Computed values

* LiCa2PuO6 in P21/c, #14: DFT (r2SCAN) net magnetization 0.1 Bohr magnetons per atom
* TiCoPdAl in F-43m: DFT (r2SCAN) stiffness coefficient c11 235 GPa, stiffness coefficient c12 135 GPa, stiffness coefficient c44 112 GPa
* PbCrReO6 in P312, #149: r²SCAN+U Re–O nearest-neighbor distance 1.88 Å, Cr–O nearest-neighbor distance 1.97 Å, Pb–O nearest-neighbor distance 2.52 Å
* Nb3CrMn2 in P4/mmm, #123: DFT (r2SCAN) real part of the dielectric function at 633 nm 13, absorptive part ε_2 of the complex permittivity for 633 nm light 36